Simulation summary

Within ωB97M-V//ωB97X-D3(BJ), gaseous HfHCl (name: chlorohydridohafnium) (remark: spin-contaminated) is found to have a ground state multiplicity M of 1.

Within ωB97M-V//PBE0-D3(BJ), gaseous Ni(iPr-fmd)2 (iPr-fmd: N,N'-diisopropylformamidinato) (remark: a ground state's spin is unsure) is found to have an electronic ground-state spin multiplicity of 1.

gaseous NiCp2⁺ (cation of: bis(cyclopentadienyl)nickel) was studied in ωB97M-V//ωB97X-D3(BJ) (remark: a structure keeps a stray imaginary mode), where its ground state multiplicity M equals 2.

gaseous [AgBr]2 was studied in ωB97M-V//PBE0-D3(BJ), where its electronic ground-state spin multiplicity equals 1.